1. Y6AsS4 [Cmcm, #63]: PBEsol density 5.118 g/cm³, mean distance to the nearest neighbour 2.693 Å, lattice constant a 3.863 Å, lattice constant b 12.63 Å, lattice constant c 19.58 Å, mean distance from the Y site to its first shell of neighbours 2.754 Å
2. Y6UO12 [R-3]: N12 (remark: doubtful: it includes the strain energy of another functional's geometry) formation energy -3.52 eV per atom
3. Mg2Ta2O7 [C2/m, #12], -1% uniaxial strain along [100]: PET-MAD-S 1.6 (machine-learned potential) volume 13.6 Å³ per atom
4. Fe6Co2Pt3Ni [Amm2]: SevenNet-l3i5 (machine-learned potential) bulk modulus 195 GPa
5. Ta3PdIr2 [P4/mmm]: rVV10 (remark: doubtful: it includes the strain energy of another functional's geometry) formation energy -0.45 eV per atom
6. BaCdAsF [P4/nmm, #129], -0.75% uniaxial strain along [001]: HSE06 electron effective mass 0.25 electron masses
7. FeBiO4 [I41/a], at 3 GPa: MACE-MPA-0 (machine-learned potential) (remark: doubtful: this method may have relaxed the cell to another structure than the given one) volume 11.5 Å³ per atom
8. MnAg6Pt2 [Immm, #71], spins alternating (001) planes: r2SCAN density of states within about 0.4 eV of the Fermi level 0.266 states/eV per atom, largest spin moment on one atom 4.217 μB